Calculated properties

Formula	System	Functional	Remark	q (E_VBM ≤ E_F ≤ E_CBM, Si0.25Ge0.75) [e]
regular Si-Si bond adjacent to the SiO2-on-relaxed-Si0.25Ge0.75(001) interface	0.7 Å into the Si0.25Ge0.75 from interface 2	DFT-r2SCAN	one site in one model; shallow levels aren't counted	0.00